DFT results

Compound & Space group & System & Theory & Remark & Result \\
\hline
Ag7Y2O2Br7Cl2 & I4/mmm & - & r²SCAN & - & computed minimum direct energy gap 2.92 eV \\
Sb2Se2S & Pnma & temperature: 900, bands: hse06, carriers: electrons, doping: 19 & r²SCAN's bands fitted to HSE06's (with spin-orbit coupling) & - & band gap used in the calculation (HSE06 with spin-orbit coupling) 1.49 eV \\
Ti3Ga3Na4O12I & P-43n & - & r²SCAN & - & ΔE vs. competing phases 30 meV/atom \\
Hf4AlSe4S4 & F-43m & - & r²SCAN+rVV10 & - & bulk modulus K 68 GPa \\
Th3BiTe2 & P4/mmm & - & r²SCAN+rVV10 & - & V/N 29.1 Å³/atom \\
Os4SrB4 & P42/n & - & r²SCAN & the magnetic order is undecided & magnetization M 0.08 μ_B/atom \\
Mg5CuO6 & C2 & - & r²SCAN+U & - & Debye sound velocity 5.63 km/s; longitudinal sound velocity along the fastest direction 9.39 km/s; slowest speed of sound in any crystal direction 4.21 km/s; polycrystalline acoustic impedance 36.0 MRayl; amorphous limit of the lattice thermal conductivity at 300 K from the Cahill model 1.63 W/(m·K) \\
chalcopyrite zinc silicon phosphide & I-42d & - & HSE & - & V/N 19.1 Å³/atom \\